First-principles data

According to r²SCAN on r²SCAN+rVV10 geometries, the adsorbed product of the step H2 → H* + H* (H2 dissociates at a bond to H) on clean Au(111) (adsorbed at a surface density of 0.86 × 10¹⁴ per cm²) (remark: the real surface's full reconstruction is left out; the product may have lower forms) has a WF after adsorption of 5.19 eV.